First-principles data

Formula  Space group  Case  Functional  Remark  Result
PtPd2Cu9  P4/mmm  neutral vacant copper site (Va_Cu) (site 3 of 4), relative to the pure elements, supercell of 48 atoms  DFT-PBEsol  -  E_f 1.44 eV
Pb3SSeTe(0 1 0) surface  P2_1/m  8.7 Å thick  WC  -  ionisation energy 4.69 eV
YAg8(1 0 0) surface  I4/mmm  8.8 Å thick  DFT-HSE06  doubtful: it includes the strain energy of another functional's geometry  surface energy γ 0.89 J m-2
CaY6Se8  Fm-3m  -  r²SCAN+rVV10  doubtful  average DOS within approximately ±0.4 eV of the Fermi level 0.401 states/eV per atom
Zr4In2N(0 0 1) surface  I4_1/amd  13.8 Å thick  DFT-r2SCAN  -  average DOS within approximately ±0.2 eV of the Fermi level 0.669 states/eV per atom
Ga4SiO8  C2/m  (001) surface, 15.1 Å film  PBEsol+D3(BJ)  doubtful: it includes the strain energy of another functional's geometry  surface energy γ 1.93 J m-2
RuNi2Cu  R3m  -  GAM  doubtful  magnetic moment per atom 0.44 μB per atom
SrCF(0 1 0) surface  C2/m  4.1 Å thick  vdW-DF3-opt1  doubtful: it includes the strain energy of another functional's geometry  surface energy γ 0.69 J m-2